DFT results

BaPd2In intermetallic in Pmmn was studied in r2SCAN, where its 300 K resistivity of 8-nm-wide square nanowires from r2SCAN, corrected for spin-orbit interaction where applicable equals 20.2 micro-ohm cm, its Drude relaxation time at 300 K (r2SCAN, with any spin-orbit correction) equals 19.3 fs, its electrical resistivity due to phonon scattering at 77 K in the Ziman approximation, using r2SCAN with any correction for spin-orbit interaction equals 2.94 micro-ohm cm, its ħω_p (r²SCAN) equals 4.28 eV, its r2SCAN phonon-limited temperature coefficient of resistivity α at 300 K with any correction for spin-orbit coupling equals 0.343 % per K and its r2SCAN electrical resistivity anisotropy ratio (max/min, including any SOC correction) equals 6.78.
the lanthanum rhodium selenide LaRhSe3 in Pnma (temperature: 600, carriers: electrons, doping: 19) was studied in AMSET, without screening, in r2SCAN with spin-orbit coupling, where its μn at 600 K from AMSET equals 15 cm²/(V s), its S (AMSET, ne = 10¹⁹ cm⁻³, T = 600 K) equals -339 uV/K and its AMSET power factor at 600 K and optimal electron doping equals 24.5 μW/(cm K²).
the silver tantalum tungsten oxide AgTaWO6 in Ima2 was studied in BSE on r2SCAN, where its O K-edge XLD equals 1.04 Mb and its BSE core-exciton binding energy of the first O K-edge peak equals 1.1 eV.
Within r2SCAN+rVV10, H14NaO24P8Sc3 in P-1 is found to have an elastic shear modulus of 21 GPa and a Young's modulus of elasticity of 52 GPa.
Sr3Au11 intermetallic in Immm was studied in r2SCAN, where its V/N equals 22.3 Å3/atom.
Within r2SCAN, Fe5Sn intermetallic in P-3m1 is found to have a maximum on-site magnetic moment of 2.87 μ_B, a magnetisation μ0M of 1.93 T, an absolute value of the spin polarization at EF of 36 % and an energy by which FM order is favored over the best competing order of 70 meV per magnetic atom.
Zn4Te3S in P-43m was studied in r2SCAN, where its theoretical density equals 5.37 g/cm³, its E_hull (compound itself excluded from the hull) equals 46 meV per atom and its cohesive energy equals 2.58 eV/atom.
In2PSb in I-42d was studied in r2SCAN, where its r2SCAN phonon thermal conductivity in the a direction at 300 K from Boltzmann transport theory equals 14.04 W/(m K), its b-axis lattice thermal conductivity at 300 K from the Boltzmann transport equation with r2SCAN equals 14.04 W/(m K), its κph ∥ c (300 K, BTE, r2SCAN) equals 13.51 W/(m K), its r2SCAN BTE mean free path Λ50 at 50% thermal conductivity accumulation at 300 K equals 401.0 nm, its κL (avg., isotopically pure, 300 K, r2SCAN-BTE) equals 13.92 W/(m K) and its four-phonon (4ph) share of scattering among the phonons responsible for heat transport at 300 K from the Peierls–Boltzmann equation in r2SCAN equals 14.8 %.
A (001) slab of barium gallium oxide Ba4Ga2O7 in P21/c was studied in r2SCAN (remark: may be polar), where its surface energy equals 0.82 J m-2.
CaPb3Te4 in Cmmm was studied in r2SCAN+rVV10, where its formation energy from the elements equals -0.83 eV/atom.
Within optB86b-vdW, the beryllium hafnium telluride BeHfTe in Cmcm is found to have a calculated band gap of 0.00 eV.
Within r2SCAN, CaAu3Si in P4/nmm is found to have a V/N of 20.4 Å3/atom.
Within r2SCAN, BaGeTeO6 in P312 is found to have an ion-clamped dielectric constant of 3.24, a lowest optical phonon frequency at Γ of 93 1/cm and a maximum zone-center phonon frequency with LO-TO splitting of 734 1/cm.
CsSbAsS4 in P-1 was studied in r2SCAN+rVV10, where its V/N equals 27.1 Å3/atom.
BaCrReO6 in P312 was studied in r2SCAN, with HSE06's ε∞, where its maximum zone-center phonon frequency with LO-TO splitting equals 802 1/cm and its zero-frequency birefringence equals 0.0067.
Ir3Au intermetallic in R-3m was studied in r2SCAN, where its net magnetization equals 0.00 μ_B/atom.
Within r2SCAN, a (130) slab of zirconium thallium oxide Zr3TlO in Cmcm is found to have an electron work function of 3.75 eV.
Ag2HgO4Si in Fmm2 was studied in HSE06 with spin-orbit coupling, where its energy gap Eg from HSE06 with spin-orbit interaction equals 1.05 eV.
A (110) slab of ScNi4In intermetallic in F-43m (NSP calculation) was studied in r2SCAN+rVV10, where its surface energy equals 2.21 J m-2.
the sodium yttrium oxide Na5YO4 in Pbca (temperature: 300) was studied in Boltzmann equation in r2SCAN, where its average lattice thermal conductivity at 300 K from the Boltzmann transport equation with r2SCAN equals 2.42 W/(m K), its r2SCAN BTE phonon thermal conductivity κph in the direction of poorest heat conduction at 300 K equals 2.29 W/(m K), its anisotropy factor κ_lat(max)/κ_lat(min) at T = 300 K from the BTE with the r2SCAN meta-GGA equals 1.10, its mean phonon Γ/ω (r2SCAN, 300 K) equals 3.6 % and its proportion of κL due to wave-like phonon tunnelling at 300 K (Boltzmann equation, r2SCAN) equals 25.66 %.
the strontium zinc oxide SrZn2O3 in Cmc21 was studied in PBE0, where its static dielectric constant equals 9.4.
A (110) slab of sodium uranium oxide Na2UO4 in Pbam was studied in r2SCAN, where its surface energy equals 0.49 J m-2.
Within DD-r2SCANH with spin-orbit coupling, Ca2PI in R-3m is found to have a calculated band gap of 2.92 eV.
A (310) slab of gallium aluminum phosphide Ga3AlP4 in P-43m was studied in r2SCAN, where its surface energy equals 1.17 J m-2.